compound, space group, system, functional, result, expt.
Ta(BF4)F4, "C2/m, No. 12", -, r2SCAN+rVV10, mass per unit volume 3.96 g/cm^3; energy relative to competing phases 37 meV/atom; cohesive energy per atom 5.44 eV atom⁻¹, -
Au2SbO3, "P-1, No. 2", -, r2SCAN+rVV10, mass per unit volume 11.63 g/cm^3; energy relative to competing phases 52 meV/atom; cohesive energy per atom 4.00 eV atom⁻¹; DOS at the Fermi level 0.12 per eV per atom, -
hcp iridium, -, nonmagnetic calculation, r2SCAN meta-GGA, mass per unit volume 22.38 g/cm^3; cohesive energy per atom 7.03 eV atom⁻¹; DOS at the Fermi level 1.112 per eV per atom, "Ir (Fm-3m): cohesive energy = 665 kJ/mol, or 6.89 eV per atom (enthalpy of atomization); Ir (fcc, Fm-3m): density = 22.56 g/cm³"
LiZnGe3, "Pmc21, No. 26", -, r2SCAN meta-GGA, mass per unit volume 5.04 g/cm^3; energy relative to competing phases 116 meV/atom; cohesive energy per atom 2.98 eV atom⁻¹; DOS at the Fermi level 0.29 per eV per atom, -
TiMn2, "R-3m, No. 166", -, r2SCAN meta-GGA, mass per unit volume 6.32 g/cm^3; energy relative to competing phases -17 meV/atom; cohesive energy per atom 3.82 eV atom⁻¹; DOS at the Fermi level 0.64 per eV per atom, -
Mn3GeC, "Cmcm, No. 63", -, r2SCAN meta-GGA, mass per unit volume 7.01 g/cm^3; energy relative to competing phases -18 meV/atom; cohesive energy per atom 4.39 eV atom⁻¹; DOS at the Fermi level 0.37 per eV per atom, -
BaLa2O4, "Fd-3m, No. 227", -, r2SCAN meta-GGA, mass per unit volume 5.51 g/cm^3; energy relative to competing phases 22 meV/atom; cohesive energy per atom 6.44 eV atom⁻¹, -
ZrFe5Ge, "P63/mmc, No. 194", -, r2SCAN meta-GGA, mass per unit volume 7.63 g/cm^3; energy relative to competing phases 338 meV/atom; cohesive energy per atom 4.63 eV atom⁻¹; DOS at the Fermi level 0.62 per eV per atom, -
CuPdTe3, R-3m, no spin, r2SCAN+rVV10, mass per unit volume 7.33 g/cm^3; cohesive energy per atom 3.44 eV atom⁻¹; DOS at the Fermi level 0.639 per eV per atom, -
ZnBe3WN4, "R3m, No. 160", -, r2SCAN meta-GGA, mass per unit volume 7.27 g/cm^3; cohesive energy per atom 5.28 eV atom⁻¹, -
Ga2GeSb, "I-42d, No. 122", -, r2SCAN+rVV10, mass per unit volume 5.45 g/cm^3; energy relative to competing phases 92 meV/atom; cohesive energy per atom 3.24 eV atom⁻¹; DOS at the Fermi level 0.48 per eV per atom, -
LiCuTe, "F-43m, No. 216", -, r2SCAN+rVV10, mass per unit volume 5.88 g/cm^3; energy relative to competing phases 14 meV/atom; cohesive energy per atom 3.35 eV atom⁻¹, -